Simulation summary

HSE06 hybrid DFT run on 4H-carborundum, substitutional Re impurity at the Si site, 4H polytype, charge 0, spin 1/2, on the hexagonal site of Si, about Cs symmetry, nucleus: Si with 4 C at 1.86 to 1.89 Å, 3.11 Å from the atom with the most spin (remark: a mean over unlike nuclei or directions; the isotropic part lacks core polarization) finished: isotropic ²⁹Si hyperfine parameter A_iso = -21.6 MHz, anisotropic part b of the silicon-29 hyperfine interaction (where A∥ = a + 2b) = -3.12 MHz